First-principles data

crystal; symmetry; theory; spin-orbit-induced spin splitting in the valence band [meV]; spin-splitting parameter α of the valence band [eV Å]; CB spin splitting [meV]; SOC-induced spin-splitting parameter α (conduction band) [eV Å]
KY2CuS4; Cmcm; r²SCAN + spin-orbit coupling; 0.00; 0.00; 0.00; 0.00
triclinic C12H16O7; P-1, triclinic; r²SCAN + spin-orbit coupling; 0.00; 0.00; 0.00; 0.00
orthorhombic SrPtO3; Cmcm, orthorhombic; r²SCAN + spin-orbit coupling; 0.00; 0.00; 0.00; 0.00
cubic Pb2LuAl3O8; Pn-3m, cubic; r²SCAN + spin-orbit coupling; 0.00; 0.00; 0.00; 0.00